Task: estimate the HSE06 result for HfRb₂Br₄I₂ (C2/m, no. 12).
Answer: calculated smallest direct gap 3.847 eV

Q: What does QSGW give for SiSe₂ (silicon diselenide) (Ibam, no. 72) (at p = 2 GPa)?
A: The calculated smallest direct gap is 3.742 eV.

Q: What does HSE06 give for AlPSe₄ (I-4, no. 82)?
A: The calculated smallest direct gap is 2.668 eV.

Task: estimate the r²SCAN result for InSc₂BN₄ (Pm, no. 6).
Answer: calculated smallest direct gap 1.473 eV

Q: What does GW (G₀W₀@r2SCAN) give for Ga₆InP₇ (I-4m2, no. 119) (lattice parameters set to InGa₆As₇ values)?
A: The calculated smallest direct gap is 1.534 eV.

Task: estimate the HSE06 result for ordered KZnAs₀.₅Sb₀.₅ (P-6m2, no. 187).
Answer: calculated smallest direct gap 0.371 eV

Task: estimate the HSE06 result for wolframite-type gallium tantalate (P2/c, no. 13).
Answer: calculated smallest direct gap 5.378 eV

Task: estimate the LDA result for ordered K₀.₅Na₀.₅AgC₂N₂ (P2/m, no. 10) (at p = 8 GPa).
Answer: calculated smallest direct gap 1.654 eV

Task: estimate the LDA result for ordered In₀.₅Al₀.₅S₀.₅Te₀.₅ (Pm, no. 6).
Answer: calculated smallest direct gap 1.297 eV

Task: estimate the DD-r2SCANH result for Rb2MgI3Cl (Immm).
Answer: calculated smallest direct gap 5.869 eV

Q: What does TPSSh give for AlBAs₂ (P-4m2, no. 115) (-0.8% [001] uniaxial strain)?
A: The calculated smallest direct gap is 1.308 eV.

Q: What does DD-RSH-CAM+SOC give for BiZnS₂Cl (C2/m, no. 12)?
A: The calculated smallest direct gap is 2.913 eV.

Task: estimate the optB88-vdW result for Na2PbZnF6 (Fm-3m).
Answer: calculated smallest direct gap 4.241 eV

Q: What does DD-PBE0 give for wurtzite AlSb (P63mc)?
A: The calculated smallest direct gap is 1.401 eV.
Experiment gives AlSb (F-43m) a smallest direct gap of 2.3 eV (300 K).

Q: What does HSE06 give for InGa2P3 (Imm2)?
A: The calculated smallest direct gap is 2.090 eV.

Q: What does LDA give for TlBiS₂ (thallium bismuth sulfide) (R3m, no. 160)?
A: The calculated smallest direct gap is 0.293 eV.
When TlBiS2 (R-3m) is measured, the band gap is 0.4 eV.